First-principles data

We ran ωB97M-V/SMD//B3LYP-D4 with no outer waters on the monoanion [Mg(C2H5O7P2)(H2O)4]⁻ in water solution (octahedral, singlet, ligand bound by 2 phosphoryl O, protonated at alcohol O and phosphoryl O; ligand, in any protonation state: 1-hydroxyethane-1,1-diphosphonate) and found that its intrinsic atomic orbital partial charge on magnesium is 1.64 e, its intrinsic atomic orbital (IAO) charge of the 1-hydroxyethane-1,1-diphosphonate ligand is -2.66 e, its average IAO charge per water ligand is 0.00 e and its IAO partial charge of the most positively charged hydrogen atom is 0.432 e.